Computed values

## Ti3ON (space group C2/m), double counting: following, bands: pbesol, kelvin: 600
PBEsol+DMFT at 600 K results
relative DMFT spectral weight of the magnetic ions at the poorer gap edge (taken as 0 for no gap or a gap set by a wide band): 0.00 %